Calculated properties

1. NaRbTe [F-43m]: hybrid DFT (HSE06) calculated minimum direct band gap 2.686 eV
2. Lu3As2Bi [P-3m1]: hybrid DFT (HSE06) electronic density of states near the Fermi level (within about 0.2 eV) 0.151 states/eV per atom
3. SrInB2O6 [R-3]: MACE-MPA-0 (machine-learned potential) (remark: without LO-TO splitting) highest optical phonon frequency at Γ 1073 cm⁻¹
4. CdCo3Ge2 [P6/mmm]: MACE-MPA-0 (machine-learned potential) lowest zone-centre optic mode frequency (negative when imaginary) 60.35 cm⁻¹
5. ScAl [P2_1/m]: hybrid DFT (HSE06) electronic density of states near the Fermi level (within about 0.4 eV) 0.742 states/eV per atom, ω_max(Γ) of the simulation cell 348.8 cm⁻¹
6. V4C2AsP3 [Pm]: r2SCAN+D3(BJ) (remark: doubtful: the cell is unstable against strain in DFT) B_0 189 GPa
7. LiSiNO [R3m]: DFT (PBEsol) effective mass of electrons 0.48 m₀
8. Ga3Al3As2Sb4 [P3m1]: DFT (PBEsol) B_0 56 GPa